Calculated properties

Q: What does ωB97M-V/SMD//B3LYP-D4 give for the seventh transition state in the aqueous oxidation of the Cd-Te bond of Cd(OH)(H2O)2-TeH (a cluster model of CdTe) by H2O2 (3 further explicit waters, etchant at 1 mol/L, multistep oxidation; at this point: Cd-O forms and Cd-Te breaks)?
A: The WBI of the Cd–Te bond to the leaving group is 0.23, the partial charge on the central Cd from IAO population analysis is 1.50 e, the q_IAO(leaving Te) is 0.57 e and the Wiberg index of the developing Cd···O bond is 0.06.